DFT results

optPBE-vdW run on In5AlP3Sb3 in P3m1 finished: stiffness matrix element C44 = 20.37 GPa, Poisson's ratio νH in the Hill approximation = 0.285, calculated Vickers hardness (empirical relation) = 3.452 GPa, longitudinal acoustic velocity (polycrystalline average) = 3.987 km/s, transverse sound velocity vt of the polycrystalline aggregate = 2.186 km/s, elastic Debye temperature θD = 231.9 K
r2SCAN+D3(BJ) run on C11H20N2O3 in P1 (remark: doubtful) finished: electron band mass = 4.28 m₀
HISS run on Co4Pt5Cu in P4/mmm, +1% biaxial strain in the (001) plane finished: DOS near EF (about ±0.2 eV) = 0.326 states/eV per atom, near-EF spin polarization = -35.64 %, largest local spin magnetic moment μ_spin = 2.461 μ_B
DFT (r2SCAN) run on BePb3S4 in R-3m finished: formation energy per atom = -0.50 eV/atom
RPA@r2SCAN run on ZrNiCuSi2 in I-4m2 finished: formation energy per atom = -0.62 eV/atom
DFT (r2SCAN) run on InB3NP3 in Pm finished: index of refraction at 193 nm = 1.607, imaginary part of the refractive index at 193 nm = 2.084
DFT (PBEsol) run on La4Pt2Pd2As3P in C2, -1% biaxial strain in the (001) plane (remark: doubtful) finished: strain energy Es = 3.916 meV/atom
vdW-DF-cx run on V3B2 in P4/mbm, -1.6% biaxial strain in the (001) plane finished: DOS near EF (about ±0.2 eV) = 0.339 states/eV per atom
MVS run on Pb4GeS2Se3 in R-3m finished: calculated lowest direct band-gap energy E_dir = 0.487 eV
rev-vdW-DF2 run on VCu3 in P6_3/mmc (remark: not the ground state; doubtful: it includes the strain energy of another functional's geometry) finished: energy difference ΔE with respect to the P4/mmm phase = 145.9 meV/atom
optB88-vdW run on InPd6Te in P4/mmm, +2% uniaxial strain along [110] finished: DOS near EF (about ±0.2 eV) = 0.604 states/eV per atom, strain energy Es = 1.892 meV/atom, axial stress under uniaxial loading (tensile positive) = 1.748 GPa
DFT (r2SCAN) run on Ca2C in Fm-3m finished: Poisson's ratio νH in the Hill approximation = 0.261, longitudinal acoustic velocity (polycrystalline average) = 6.380 km/s, transverse sound velocity vt of the polycrystalline aggregate = 3.628 km/s, elastic Debye temperature θD = 438.3 K
DFT (PBEsol) run on MnFe3Pd3Ni in Pmm2, +2.4% biaxial strain in the (001) plane, other dimensions held finished: near-EF spin polarization = -56.46 %, largest local spin magnetic moment μ_spin = 3.513 μ_B, strain energy Es = 19.43 meV/atom, average in-plane stress (tensile positive) = 9.485 GPa
DFT (PBEsol) run on ScNb2Al4 in I4/mmm finished: formation energy per atom = -0.39 eV/atom
DFT (r2SCAN) run on Cd4HfSiO8 in P2/m finished: ρ_calc = 7.735 g/cm³, average distance from each atom to its closest neighbor = 2.037 Å, a-axis length = 5.527 Å, lattice parameter b = 3.087 Å, c lattice constant = 9.882 Å, β angle of the conventional unit cell = 93.10 deg
DFT (LDA) run on ZrTi2SnS8 in P2 finished: DOS near EF (about ±0.4 eV) = 0.189 states/eV per atom